Relaxed structures from a DFT study of Pb on Ga's site in Ga7AlAs8 (F-43m)

They can include metastable forms and reference structures, such as a clean host or a free molecule. Learned potentials proposed many of the starting structures, and made any amorphous part.

A periodic cell (Al4As32Ga27Pb, charge +1), relaxed in r2SCAN:
64
Lattice="0 11.3396 0 -11.3396 0 0 0 0 11.3396" pbc="T T T"
Ga -8.442 2.884 0.017
Ga -2.87 8.456 0.03
As -7.076 1.411 1.411
As -9.916 4.25 1.411
As -4.255 4.256 1.417
As -7.069 7.069 1.416
As -1.415 7.066 1.415
As -4.26 9.912 1.414
As -1.529 1.508 1.528
As -9.814 9.793 1.53
Ga -5.666 2.832 2.829
Ga -8.497 5.662 2.829
Ga -2.839 5.665 2.839
Ga -5.661 8.489 2.836
Ga -8.46 0.013 2.867
Ga -11.311 2.862 2.866
Ga -0.031 8.455 2.87
Ga -2.872 11.298 2.871
As -7.081 4.248 4.24
As -9.922 1.4 4.256
As -4.257 1.419 4.257
As -1.417 4.255 4.255
As -9.91 7.068 4.258
As -4.258 7.07 4.258
As -7.067 9.908 4.259
As -1.415 9.912 4.259
Ga -8.496 2.831 5.649
Ga -2.83 2.833 5.666
Ga -11.337 5.665 5.659
Al -5.671 5.653 5.67
Ga -8.495 8.496 5.665
Ga -2.837 8.488 5.661
Al -11.337 11.328 5.669
Ga -5.659 11.331 5.66
As -7.058 1.429 7.058
As -1.412 1.411 7.075
As -4.241 4.248 7.08
As -9.898 4.269 7.057
As -7.077 7.083 7.077
As -1.417 7.069 7.069
As -9.913 9.916 7.075
As -4.258 9.908 7.067
Ga -0.019 2.884 8.441
Ga -8.445 11.312 8.444
Ga -2.868 0.013 8.46
Ga -5.65 2.831 8.495
Ga -8.494 5.676 8.494
Ga -2.83 5.662 8.497
Ga -11.308 8.458 8.46
Ga -5.666 8.496 8.494
As -9.766 1.566 9.765
As -1.53 9.794 9.814
As -4.257 1.401 9.921
As -7.058 4.27 9.898
As -1.411 4.25 9.916
As -9.923 7.068 9.922
As -4.258 7.069 9.909
As -7.076 9.916 9.913
Pb -11.301 0.022 11.302
Ga -2.867 2.862 11.31
Al -11.337 5.657 11.336
Ga -5.659 5.665 11.336
Ga -8.46 8.457 11.307
Al -5.67 11.328 11.336

A periodic cell (Al4As32Ga27Pb, charge -1), relaxed in r2SCAN with forces of up to 0.13 eV/Å left:
64
Lattice="0 11.3396 0 -11.3396 0 0 0 0 11.3396" pbc="T T T"
Ga -2.771 2.77 0.049
Ga -8.476 2.92 0.047
Al -0.012 5.675 0.01
Ga -2.912 8.479 0.024
Al -5.691 11.338 0.018
Ga -8.43 8.445 0.105
As -1.26 1.29 1.26
As -7.103 1.429 1.444
As -4.214 4.224 1.424
As -7.008 7.009 1.446
As -1.427 7.108 1.426
As -4.262 9.946 1.442
As -9.933 4.282 1.452
As -9.751 9.799 1.707
Ga -2.76 0.086 2.76
Ga -5.665 2.846 2.84
Ga -0.049 2.769 2.77
Ga -2.841 5.678 2.841
Ga -5.662 8.511 2.847
Ga -8.508 5.679 2.863
Ga -0.023 8.479 2.911
Ga -8.466 0.048 2.96
As -4.223 1.431 4.224
As -1.423 4.223 4.213
As -9.952 1.446 4.297
As -7.085 4.263 4.265
As -9.927 7.072 4.296
As -4.268 7.086 4.268
As -7.065 9.922 4.292
As -1.44 9.945 4.261
Ga -11.338 5.613 5.621
Ga -5.621 11.337 5.62
Al -0.019 -0.001 5.692
Ga -2.841 2.847 5.665
Ga -8.511 2.86 5.676
Al -5.691 5.685 5.69
Ga -8.524 8.529 5.698
Ga -2.847 8.511 5.661
As -7.016 1.447 7.015
As -1.446 7.008 7.006
As -1.446 1.429 7.104
As -9.923 4.286 7.083
As -4.266 4.263 7.085
As -7.11 7.098 7.109
As -9.942 9.946 7.119
As -4.293 9.922 7.064
Ga -8.448 0.118 8.449
Ga -0.107 8.444 8.43
Ga -2.961 0.048 8.466
Ga -5.678 2.859 8.51
Ga -0.047 2.919 8.475
Ga -8.544 5.709 8.544
Ga -2.864 5.68 8.507
Ga -5.698 8.528 8.522
As -9.814 1.677 9.814
As -1.708 9.797 9.75
As -7.084 4.286 9.922
As -1.453 4.282 9.932
As -4.297 7.072 9.927
As -7.118 9.945 9.941
As -4.297 1.447 9.951
As -9.959 7.129 9.959
Pb -10.603 10.564 10.602
Ga -5.622 5.613 11.338

A periodic cell (Al4As32Ga27Pb, atomic moments summing to 0.6 μB), relaxed in r2SCAN:
64
Lattice="0 11.3396 0 -11.3396 0 0 0 0 11.3396" pbc="T T T"
Pb -0.014 11.325 0.007
As -7.082 1.411 1.411
As -9.918 4.245 1.411
As -4.272 4.276 1.422
As -7.056 7.06 1.422
As -1.411 7.086 1.406
As -4.243 9.919 1.408
As -1.565 1.6 1.556
As -9.739 9.77 1.552
Ga -5.669 2.831 2.83
Ga -8.502 5.664 2.83
Ga -2.833 5.677 2.829
Ga -5.656 8.5 2.83
Ga -2.866 0.002 2.859
Ga -11.333 2.886 2.885
Ga -11.332 8.464 2.858
Ga -8.447 11.338 2.882
As -7.086 4.246 4.245
As -1.414 9.918 4.235
As -9.925 1.405 4.251
As -4.27 1.417 4.265
As -1.427 4.276 4.268
As -9.916 7.061 4.266
As -4.257 7.076 4.253
As -7.056 9.907 4.269
Ga -8.504 2.83 5.659
Ga -2.835 2.831 5.663
Al -5.673 5.658 5.668
Ga -0.004 5.663 5.666
Ga -8.502 8.497 5.663
Ga -2.834 8.499 5.652
Ga -5.669 11.331 5.666
Al -0.004 11.327 5.663
As -7.062 1.423 7.057
As -1.417 1.41 7.076
As -4.25 4.247 7.081
As -9.911 4.271 7.059
As -7.084 7.082 7.08
As -1.427 7.059 7.053
As -9.922 9.914 7.076
As -4.273 9.907 7.052
Ga -11.333 8.443 8.443
Ga -8.459 11.324 8.45
Ga -2.887 11.338 8.443
Ga -5.663 2.83 8.498
Ga -0.003 2.867 8.451
Ga -8.502 5.67 8.498
Ga -2.835 5.664 8.498
Ga -5.667 8.497 8.498
As -1.559 9.771 9.737
As -9.773 1.553 9.767
As -4.257 1.404 9.92
As -1.416 4.245 9.911
As -7.063 4.27 9.906
As -9.929 7.073 9.921
As -4.27 7.062 9.913
As -7.085 9.914 9.914
Ga -8.459 2.868 11.336
Ga -2.893 2.886 11.324
Ga -5.67 5.662 11.338
Al -0.004 5.655 11.337
Ga -8.447 8.439 11.325
Ga -2.864 8.465 11.33
Al -5.672 11.327 11.337

A periodic cell (Al4As32Ga27Pb, charge +1), relaxed in r2SCAN:
64
Lattice="0 11.3396 0 -11.3396 0 0 0 0 11.3396" pbc="T T T"
As -1.53 1.307 1.308
As -9.753 4.41 1.257
As -7.07 1.426 1.409
As -4.245 4.26 1.408
As -7.055 7.12 1.393
As -1.407 7.101 1.41
As -9.91 9.925 1.408
As -4.248 9.921 1.399
Ga -5.659 2.844 2.823
Pb -11.299 2.874 2.796
Ga -2.867 5.723 2.808
Ga -11.329 8.514 2.823
Ga -5.651 8.518 2.827
Ga -8.459 11.316 2.808
Ga -8.438 5.734 2.852
Ga -2.868 11.305 2.865
As -7.07 4.258 4.241
As -9.918 7.098 4.245
As -7.069 9.916 4.246
As -1.413 9.913 4.246
As -4.264 1.416 4.251
As -4.266 7.098 4.257
As -9.822 1.302 4.366
As -1.532 4.36 4.362
Ga -2.869 2.802 5.703
Ga -8.459 2.859 5.692
Ga -11.314 5.713 5.701
Al -5.669 5.673 5.67
Ga -8.492 8.509 5.662
Ga -2.836 8.507 5.664
Ga -5.669 11.335 5.672
Al -0.033 11.301 5.706
As -7.068 1.423 7.092
As -1.413 1.422 7.094
As -9.911 4.26 7.083
As -4.248 4.269 7.087
As -7.076 7.099 7.078
As -1.414 7.108 7.093
As -9.901 9.923 7.084
As -4.244 9.926 7.082
Ga -8.492 0.006 8.497
Ga -2.836 0.004 8.501
Ga -11.329 2.844 8.493
Ga -5.651 2.841 8.491
Ga -8.494 5.687 8.489
Ga -2.828 5.681 8.499
Ga -11.324 8.517 8.492
Ga -5.662 8.511 8.496
As -9.917 1.422 9.909
As -4.266 1.411 9.909
As -7.056 4.276 9.888
As -1.407 4.257 9.905
As -9.908 7.106 9.901
As -4.245 7.094 9.914
As -7.077 9.93 9.908
As -1.414 9.915 9.9
Ga -8.438 2.815 11.273
Ga -2.867 2.859 11.285
Ga -5.655 5.679 11.329
Al -0.019 5.719 11.287
Ga -8.493 8.518 11.32
Ga -2.827 8.509 11.327
Ga -11.314 11.307 11.295
Al -5.669 11.337 11.333

A periodic cell (Al4As32Ga27Pb, charge -1), relaxed in r2SCAN with forces of up to 0.21 eV/Å left:
64
Lattice="0 11.3396 0 -11.3396 0 0 0 0 11.3396" pbc="T T T"
Ga -5.702 5.664 0.002
Ga -8.514 8.479 0.001
Ga -2.84 8.493 0.004
Al -5.686 11.325 0.007
As -9.27 4.898 0.769
As -1.488 1.349 1.349
As -7.098 1.381 1.44
As -4.269 4.247 1.422
As -1.444 7.068 1.436
As -9.93 9.91 1.424
As -4.235 9.939 1.402
As -7.028 7.15 1.453
Pb -11.014 3.119 2.547
Ga -5.682 2.829 2.839
Ga -5.624 8.548 2.836
Ga -0.006 8.491 2.84
Ga -2.837 11.334 2.832
Ga -8.449 5.726 2.886
Ga -2.883 5.678 2.88
Ga -8.497 11.292 2.883
As -9.851 1.322 4.346
As -4.255 1.41 4.256
As -7.098 4.229 4.286
As -1.487 4.315 4.318
As -9.942 7.078 4.288
As -4.286 7.102 4.273
As -7.063 9.897 4.269
As -1.424 9.916 4.256
Ga -8.497 2.787 5.715
Ga -2.837 2.833 5.673
Al -5.685 5.662 5.682
Ga -0.047 5.677 5.713
Ga -8.508 8.498 5.68
Ga -2.844 8.498 5.67
Ga -5.673 11.334 5.675
Al -0.007 11.326 5.681
As -7.064 1.401 7.112
As -1.422 1.411 7.091
As -9.93 4.245 7.099
As -4.235 4.267 7.068
As -7.097 7.078 7.097
As -1.434 7.109 7.109
As -9.91 9.938 7.07
As -4.259 9.915 7.092
Ga -5.622 2.832 8.458
Ga -0.006 2.829 8.517
Ga -8.513 5.667 8.529
Ga -2.84 5.665 8.515
Ga -5.676 8.497 8.51
Ga -0.001 8.547 8.459
Ga -8.508 11.328 8.511
Ga -2.845 11.338 8.508
As -9.943 1.38 9.93
As -4.287 1.395 9.906
As -7.028 4.213 9.856
As -1.444 4.233 9.941
As -9.968 7.145 9.863
As -4.263 7.076 9.933
As -7.097 9.91 9.931
As -1.435 9.898 9.896
Ga -8.449 2.781 11.281
Ga -2.885 2.788 11.329
Al -0.037 5.728 11.281
Ga -0.048 11.292 11.33

A periodic cell (Al4As32Ga27Pb, atomic moments summing to 0.6 μB), relaxed in r2SCAN:
64
Lattice="0 11.3396 0 -11.3396 0 0 0 0 11.3396" pbc="T T T"
As -1.55 1.284 1.232
As -9.761 4.41 1.257
As -7.072 1.423 1.404
As -4.242 4.261 1.408
As -7.057 7.117 1.399
As -1.412 7.098 1.407
As -9.912 9.934 1.409
As -4.264 9.91 1.408
Pb -11.333 2.832 2.836
Ga -5.661 2.843 2.825
Ga -8.452 5.719 2.83
Ga -2.879 5.737 2.825
Ga -11.331 8.513 2.825
Ga -5.661 8.508 2.832
Ga -8.438 11.302 2.825
Ga -2.858 11.316 2.82
As -4.239 1.427 4.242
As -7.072 4.264 4.244
As -9.911 7.098 4.245
As -1.407 9.935 4.239
As -4.273 7.115 4.259
As -7.052 9.908 4.252
As -9.739 1.265 4.402
As -1.551 4.436 4.383
Ga -5.656 0.007 5.661
Ga -8.439 2.842 5.704
Ga -2.857 2.848 5.692
Ga -11.329 5.733 5.711
Al -5.663 5.674 5.67
Ga -8.495 8.514 5.667
Ga -2.828 8.516 5.656
Al -11.331 11.305 5.701
As -7.052 1.417 7.1
As -1.406 1.428 7.072
As -9.911 4.259 7.073
As -4.265 4.26 7.097
As -7.08 7.092 7.08
As -1.418 7.122 7.1
As -9.913 9.907 7.101
As -4.242 9.93 7.077
Ga -8.495 0.002 8.493
Ga -2.828 0.012 8.491
Ga -11.331 2.844 8.494
Ga -5.661 2.835 8.5
Ga -8.5 5.681 8.498
Ga -2.831 5.676 8.493
Ga -11.333 8.505 8.503
Ga -5.663 8.512 8.496
As -9.912 1.423 9.909
As -4.273 1.409 9.894
As -7.057 4.269 9.889
As -1.412 4.261 9.91
As -9.917 7.104 9.904
As -4.245 7.093 9.914
As -7.08 9.928 9.915
As -1.418 9.908 9.886
Ga -8.451 2.837 11.287
Ga -2.879 2.843 11.272
Ga -5.662 5.677 11.33
Al -0.004 5.708 11.3
Ga -8.5 8.51 11.327
Ga -2.831 8.515 11.331
Ga -11.329 11.296 11.274
Al -5.663 11.336 11.333

A periodic cell (Al4As32Ga27Pb, charge -1), relaxed in r2SCAN with forces of up to 0.17 eV/Å left:
64
Lattice="0 11.3396 0 -11.3396 0 0 0 0 11.3396" pbc="T T T"
Al -5.716 0.005 0.004
Ga -8.481 2.914 0.04
Ga -2.91 2.863 0.028
Al -0.039 5.672 0.005
Ga -8.518 8.484 0.028
As -7.121 1.424 1.436
As -9.97 4.265 1.444
As -4.302 4.295 1.425
As -7.094 7.088 1.428
As -1.445 7.102 1.42
As -4.28 9.94 1.414
As -1.517 1.507 1.48
As -9.874 9.872 1.485
Ga -2.859 0.015 2.833
Ga -5.705 2.851 2.835
Ga -8.532 5.678 2.836
Ga -2.867 5.687 2.837
Ga -5.689 8.514 2.834
Ga -0.027 8.527 2.834
Ga -0.066 2.861 2.874
Ga -8.516 11.328 2.871
As -4.264 1.444 4.226
As -9.935 7.124 4.224
As -9.966 1.419 4.263
As -7.124 4.26 4.256
As -1.458 4.292 4.27
As -4.293 7.089 4.261
As -7.092 9.922 4.262
As -1.449 9.933 4.257
Ga -5.658 0.011 5.617
Ga -0.029 5.737 5.617
Al -0.039 0.008 5.682
Ga -8.543 2.842 5.679
Ga -2.876 2.85 5.668
Al -5.711 5.675 5.676
Ga -8.531 8.511 5.668
Ga -2.87 8.511 5.668
As -7.055 1.398 7.015
As -9.981 4.34 7.011
As -1.479 1.421 7.085
As -4.295 4.258 7.09
As -7.123 7.095 7.09
As -1.458 7.082 7.064
As -9.967 9.905 7.082
As -4.303 9.926 7.06
Ga -0.08 2.921 8.431
Ga -8.485 11.308 8.439
Ga -5.722 2.841 8.505
Ga -8.544 5.674 8.507
Ga -2.877 5.678 8.5
Ga -5.703 8.511 8.501
Ga -0.064 8.481 8.491
Ga -2.909 11.325 8.489
As -9.296 2.098 9.253
As -1.514 9.876 9.846
As -4.303 1.421 9.93
As -7.053 4.336 9.947
As -1.478 4.266 9.932
As -9.964 7.091 9.934
As -4.258 7.126 9.909
As -7.121 9.912 9.925
Pb -11.053 0.326 11.028
Ga -5.657 5.735 11.336
Ga -2.856 8.523 11.338

A periodic cell (Al4As32Ga27Pb, charge -1), relaxed in r2SCAN with forces of up to 0.29 eV/Å left:
64
Lattice="0 11.3396 0 -11.3396 0 0 0 0 11.3396" pbc="T T T"
Pb -0.503 10.815 0.495
As -7.046 1.43 1.385
As -9.894 4.278 1.385
As -4.269 4.291 1.408
As -7.032 7.055 1.411
As -1.379 7.128 1.366
As -4.196 9.943 1.366
As -1.582 1.735 1.569
As -9.586 9.741 1.571
Ga -5.656 2.846 2.828
Ga -8.481 5.669 2.829
Ga -2.802 5.71 2.784
Ga -5.614 8.522 2.786
Ga -8.39 0.026 2.865
Ga -2.868 0.085 2.856
Ga -11.302 2.935 2.865
Ga -11.232 8.449 2.855
As -9.906 1.419 4.22
As -1.417 4.294 4.248
As -4.233 7.091 4.225
As -7.029 9.911 4.247
As -1.377 9.941 4.183
As -4.316 1.415 4.304
As -7.076 4.25 4.251
As -9.905 7.009 4.31
Al -11.328 0 5.636
Ga -2.835 2.847 5.637
Al -5.653 5.673 5.647
Ga -8.477 8.499 5.638
Ga -2.798 8.524 5.607
Ga -8.502 2.829 5.666
Ga -0.003 5.599 5.711
Ga -5.729 11.324 5.712
As -1.401 1.434 7.038
As -1.417 7.055 7.019
As -9.896 9.926 7.039
As -4.269 9.908 7.014
As -7.127 1.411 7.118
As -9.921 4.199 7.121
As -4.254 4.245 7.066
As -7.082 7.073 7.064
Ga -2.886 0.023 8.369
Ga -11.304 8.441 8.374
Ga -5.675 2.832 8.491
Ga -8.499 5.653 8.489
Ga -2.836 5.671 8.466
Ga -5.658 8.496 8.462
Ga -8.572 0.019 8.557
Ga -11.305 2.747 8.562
As -1.59 9.739 9.568
As -4.228 1.422 9.892
As -7.13 4.199 9.912
As -1.399 4.272 9.878
As -4.323 7.009 9.89
As -9.905 7.098 9.895
As -7.054 9.927 9.882
As -10.07 1.249 10.063
Ga -2.871 8.449 11.22
Ga -8.573 2.751 11.299
Ga -2.881 2.938 11.292
Ga -5.724 5.602 11.335
Al -11.327 5.677 11.309
Ga -8.383 8.441 11.295
Al -5.645 11.338 11.31

A periodic cell (Al8As64Ga55Pb, charge +1), relaxed in r2SCAN:
128
Lattice="-11.3396 0 11.3396 0 11.3396 11.3396 -11.3396 11.3396 0" pbc="T T T"
Pb 0.001 0 0
As -4.266 4.266 1.426
As -7.066 7.067 1.426
As -1.54 1.539 1.541
As -9.8 9.799 1.535
As -4.268 1.426 4.268
As -7.085 4.253 4.253
As -1.426 4.267 4.267
As -9.914 7.069 4.27
As -4.255 7.083 4.255
As -12.756 9.922 4.263
As -7.07 9.914 4.269
As -9.923 12.755 4.265
Al -5.67 5.668 5.67
Ga -8.506 8.506 5.681
Al -11.339 11.337 5.681
Ga -14.172 14.172 5.681
As -7.069 1.425 7.069
As -9.914 4.267 7.072
As -4.253 4.253 7.085
As -12.759 7.086 7.088
As -7.085 7.085 7.084
As -1.425 7.068 7.067
As -15.593 9.92 7.089
As -9.923 9.922 7.091
As -4.267 9.914 7.071
As -12.754 12.754 7.09
As -7.088 12.758 7.088
As -9.92 15.59 7.09
Ga -8.506 5.681 8.506
Ga -11.341 8.505 8.505
Ga -5.681 8.506 8.505
Ga -14.174 11.339 8.505
Ga -8.506 11.339 8.506
Ga -16.998 14.173 8.505
Ga -11.339 14.172 8.507
Ga -14.173 16.998 8.505
As -9.799 1.535 9.8
As -1.534 9.799 9.8
As -12.755 4.265 9.922
As -7.072 4.268 9.914
As -15.593 7.088 9.922
As -9.923 7.092 9.923
As -4.27 7.07 9.913
As -18.415 9.926 9.925
As -12.757 9.922 9.922
As -7.091 9.923 9.923
As -15.588 12.757 9.924
As -9.923 12.755 9.923
As -4.265 12.755 9.922
As -12.756 15.589 9.923
As -7.09 15.59 9.919
As -9.926 18.415 9.925
Al -11.339 5.682 11.338
Ga -14.174 8.506 11.339
Ga -8.505 8.505 11.341
Al -16.997 11.34 11.34
Ga -11.34 11.338 11.34
Al -5.681 11.338 11.339
Ga -14.173 14.174 11.341
Ga -8.507 14.173 11.339
Ga -17.01 17.008 11.348
Al -11.341 16.998 11.341
Ga -19.8 14.219 11.365
Ga -14.221 19.799 11.364
As -9.923 4.265 12.755
As -12.755 7.091 12.754
As -7.088 7.086 12.759
As -15.589 9.923 12.757
As -9.922 9.922 12.757
As -4.264 9.923 12.756
As -18.416 12.755 12.755
As -12.756 12.755 12.756
As -7.09 12.755 12.754
As -15.592 15.591 12.76
As -9.923 15.589 12.756
As -12.755 18.418 12.755
Ga -14.172 5.681 14.172
Ga -16.997 8.505 14.173
Ga -11.339 8.506 14.174
Ga -14.174 11.34 14.173
Ga -8.505 11.339 14.174
Ga -19.799 11.365 14.22
Ga -22.651 14.219 14.218
Ga -17.008 14.179 14.181
Ga -11.341 14.174 14.173
Ga -5.681 14.172 14.172
Ga -19.84 17.013 14.18
Ga -14.18 17.008 14.179
Ga -8.505 16.998 14.173
Ga -17.013 19.839 14.179
Ga -11.364 19.798 14.221
Ga -14.22 22.652 14.22
As -9.922 7.088 15.592
As -12.757 9.923 15.588
As -7.089 9.92 15.592
As -15.592 12.757 15.592
As -9.924 12.757 15.588
As -18.424 15.597 15.593
As -12.76 15.591 15.592
As -15.594 18.426 15.594
Ga -14.173 8.505 16.997
Ga -17.009 11.348 17.011
Al -11.34 11.34 16.996
Ga -19.838 14.181 17.012
Ga -14.182 14.18 17.006
Ga -8.505 14.173 16.998
Ga -22.669 17.005 17.008
Al -17.01 17.011 17.009
Ga -11.348 17.007 17.01
Ga -19.841 19.839 17.007
Ga -14.18 19.839 17.013
Ga -17.008 22.669 17.008
As -9.925 9.925 18.414
As -12.756 12.755 18.414
As -15.594 15.597 18.423
As -18.424 18.427 18.423
Ga -14.218 11.365 19.8
Ga -17.012 14.181 19.837
Ga -11.366 14.218 19.801
Ga -19.839 17.009 19.839
Ga -14.181 17.013 19.84
Ga -22.652 19.796 19.794
Ga -17.008 19.839 19.841
Ga -19.797 22.653 19.796
Ga -14.217 14.218 22.651
Ga -17.007 17.004 22.669
Ga -19.794 19.795 22.652

A periodic cell (Al8As64Ga55Pb, charge -1), relaxed in r2SCAN:
128
Lattice="-11.3396 0 11.3396 0 11.3396 11.3396 -11.3396 11.3396 0" pbc="T T T"
Ga -2.867 2.844 0.043
Ga -8.503 8.483 0.034
As -4.278 4.274 1.426
As -7.077 7.073 1.423
As -1.509 1.472 1.508
As -9.878 9.862 1.478
Ga -5.679 2.84 2.842
Ga -8.504 5.668 2.841
Ga -2.84 5.677 2.839
Ga -11.341 8.505 2.834
Ga -5.67 8.506 2.836
Ga -0.043 2.843 2.866
Ga -8.501 11.307 2.855
As -4.247 1.425 4.245
As -9.919 7.11 4.235
As -9.932 12.751 4.248
As -7.094 4.252 4.263
As -1.428 4.273 4.275
As -4.258 7.089 4.256
As -12.762 9.917 4.256
As -7.075 9.92 4.269
Ga -5.637 0.009 5.635
Ga -11.334 5.715 5.627
Ga -8.507 2.836 5.692
Ga -2.843 2.84 5.678
Al -5.674 5.671 5.672
Ga -14.177 8.501 5.677
Ga -8.503 8.504 5.674
Ga -2.838 8.505 5.668
Al -11.344 11.336 5.667
Ga -8.513 14.166 5.666
As -7.034 1.389 7.032
As -9.947 4.321 7.024
As -4.265 4.252 7.092
As -12.76 7.082 7.085
As -7.092 7.082 7.09
As -1.425 7.071 7.074
As -15.596 9.919 7.083
As -9.929 9.92 7.088
As -4.273 9.92 7.071
As -12.76 12.752 7.085
As -7.087 12.755 7.088
As -9.924 15.591 7.087
Ga -5.695 2.836 8.505
Ga -14.171 5.659 8.512
Ga -8.506 5.655 8.504
Ga -2.842 5.666 8.503
Ga -11.343 8.497 8.507
Ga -5.676 8.503 8.501
Ga -0.036 8.481 8.501
Ga -14.185 11.341 8.505
Ga -8.507 11.333 8.506
Ga -2.859 11.304 8.498
Ga -11.348 14.175 8.506
Ga -5.664 14.165 8.514
Ga -8.512 17.012 8.512
As -9.296 2.036 9.297
As -12.775 4.238 9.942
As -7.028 4.319 9.947
As -15.59 7.086 9.918
As -9.928 7.079 9.926
As -4.24 7.107 9.917
As -18.433 9.901 9.937
As -12.762 9.922 9.923
As -7.089 9.921 9.928
As -1.488 9.853 9.874
As -4.248 12.749 9.932
As -15.605 12.757 9.924
As -9.925 12.757 9.924
As -12.761 15.594 9.927
As -7.088 15.591 9.924
As -9.93 18.429 9.928
Pb -11.056 0.313 11.047
Ga -17.012 5.676 11.34
Al -11.341 5.656 11.34
Ga -5.631 5.713 11.333
Ga -14.178 8.503 11.345
Ga -8.508 8.498 11.342
Ga -2.839 8.5 11.341
Al -17.023 11.341 11.338
Ga -11.345 11.339 11.343
Al -5.668 11.335 11.344
Ga -14.186 14.175 11.34
Ga -8.506 14.175 11.348
Al -11.343 17.011 11.343
Ga -19.781 14.241 11.369
As -9.944 4.24 12.775
As -12.754 7.081 12.753
As -7.086 7.082 12.759
As -15.6 9.928 12.753
As -9.925 9.922 12.761
As -4.257 9.917 12.763
As -18.436 12.744 12.772
As -12.762 12.76 12.76
As -7.087 12.752 12.759
As -15.596 15.6 12.761
As -9.928 15.593 12.761
As -12.76 18.424 12.759
Ga -8.512 5.659 14.171
Ga -11.346 8.503 14.178
Ga -5.678 8.501 14.177
Ga -14.178 11.336 14.176
Ga -8.507 11.34 14.184
Ga -17.015 14.171 14.171
Ga -11.342 14.175 14.185
Ga -14.176 17.005 14.176
Ga -14.193 22.676 14.193
As -9.919 7.086 15.59
As -12.755 9.928 15.598
As -7.085 9.919 15.595
As -15.591 12.763 15.591
As -9.927 12.756 15.604
As -18.43 15.588 15.594
As -12.76 15.6 15.596
As -15.596 18.422 15.596
Ga -11.341 5.675 17.01
Ga -17.009 11.342 17.005
Al -11.34 11.34 17.023
Ga -14.171 14.17 17.015
Al -17.01 17.003 17.011
Ga -19.848 19.842 17.014
As -9.939 9.899 18.433
As -12.772 12.743 18.437
As -15.593 15.587 18.431
As -18.427 18.419 18.427
Ga -11.367 14.242 19.779
Ga -17.014 19.842 19.847
Ga -19.787 22.637 19.785

A periodic cell (Al8As64Ga55Pb, atomic moments summing to 0.6 μB), relaxed in r2SCAN:
128
Lattice="-11.3396 0 11.3396 0 11.3396 11.3396 -11.3396 11.3396 0" pbc="T T T"
Pb -0.003 0.002 0.001
As -4.273 4.276 1.42
As -7.065 7.068 1.417
As -1.581 1.584 1.58
As -9.767 9.768 1.57
Ga -8.503 5.668 2.833
As -4.274 1.421 4.271
As -7.087 4.256 4.253
As -1.42 4.276 4.271
As -9.92 7.067 4.273
As -4.256 7.088 4.253
As -12.754 9.922 4.257
As -7.065 9.92 4.272
As -9.922 12.754 4.258
Ga -2.835 2.838 5.673
Al -5.67 5.671 5.668
Ga -8.502 8.504 5.672
Al -11.339 11.339 5.674
As -7.066 1.417 7.064
As -9.92 4.276 7.064
As -4.254 4.255 7.086
As -12.755 7.087 7.089
As -7.085 7.086 7.082
As -1.418 7.068 7.064
As -15.588 9.921 7.088
As -9.92 9.923 7.085
As -4.274 9.919 7.064
As -12.755 12.758 7.084
As -7.086 12.757 7.085
As -9.919 15.59 7.085
Ga -5.666 2.836 8.503
Ga -8.503 5.676 8.501
Ga -2.835 5.668 8.502
Ga -11.336 8.506 8.503
Ga -5.674 8.504 8.501
Ga -14.172 11.341 8.504
Ga -8.503 11.339 8.502
Ga -11.339 14.175 8.503
As -9.764 1.576 9.762
As -1.573 9.766 9.764
As -12.753 4.256 9.922
As -7.066 4.276 9.919
As -15.589 7.086 9.922
As -9.923 7.087 9.921
As -4.274 7.068 9.918
As -18.419 9.921 9.92
As -12.756 9.922 9.922
As -7.086 9.923 9.919
As -15.592 12.757 9.922
As -9.921 12.757 9.92
As -4.258 12.753 9.922
As -12.757 15.593 9.919
As -7.086 15.59 9.918
As -9.922 18.419 9.921
Al -11.339 5.674 11.338
Ga -14.174 8.505 11.341
Ga -8.505 8.506 11.335
Al -17.004 11.338 11.337
Ga -11.339 11.341 11.338
Al -5.675 11.339 11.338
Ga -19.799 14.215 11.344
Ga -14.172 14.174 11.337
Ga -8.504 14.176 11.338
Ga -17.007 17.009 11.342
Al -11.338 17.003 11.337
Ga -14.214 19.801 11.344
As -9.923 4.256 12.752
As -12.756 7.086 12.754
As -7.089 7.087 12.754
As -15.593 9.922 12.756
As -9.923 9.922 12.755
As -4.257 9.923 12.753
As -18.419 12.754 12.755
As -12.757 12.755 12.757
As -7.085 12.758 12.754
As -15.59 15.589 12.758
As -9.92 15.593 12.756
As -12.754 18.419 12.753
Ga -14.177 5.677 14.175
Ga -17.006 8.505 14.174
Ga -11.342 8.505 14.173
Ga -5.67 8.502 14.173
Ga -19.801 11.345 14.214
Ga -14.175 11.337 14.173
Ga -8.505 11.342 14.171
Ga -22.67 14.218 14.219
Ga -17.007 14.174 14.176
Ga -11.338 14.175 14.171
Ga -5.675 14.178 14.174
Ga -19.842 17.008 14.173
Ga -14.174 17.007 14.174
Ga -11.345 19.801 14.213
Ga -14.217 22.672 14.216
As -9.923 7.086 15.588
As -12.757 9.922 15.592
As -7.089 9.921 15.587
As -15.591 12.756 15.591
As -9.923 12.757 15.591
As -18.424 15.593 15.591
As -12.758 15.589 15.59
As -15.593 18.424 15.592
Ga -14.176 8.505 17.004
Ga -17.009 11.343 17.007
Al -11.338 11.338 17.003
Ga -19.84 14.175 17.008
Ga -14.176 14.174 17.007
Ga -8.505 14.176 17.004
Ga -22.675 17.009 17.009
Al -17.007 17.008 17.006
Ga -11.344 17.009 17.006
Ga -19.841 19.84 17.004
Ga -14.174 19.841 17.009
Ga -17.008 22.674 17.007
As -9.921 9.921 18.418
As -12.755 12.754 18.418
As -15.592 15.593 18.423
As -18.423 18.423 18.422
Ga -14.217 11.345 19.799
Ga -17.008 14.175 19.839
Ga -11.345 14.216 19.797
Ga -19.84 17.007 19.84
Ga -14.175 17.008 19.841
Ga -22.67 19.802 19.801
Ga -17.005 19.839 19.84
Ga -19.802 22.67 19.802
Ga -14.22 14.219 22.67
Ga -17.01 17.009 22.673
Ga -19.803 19.802 22.669
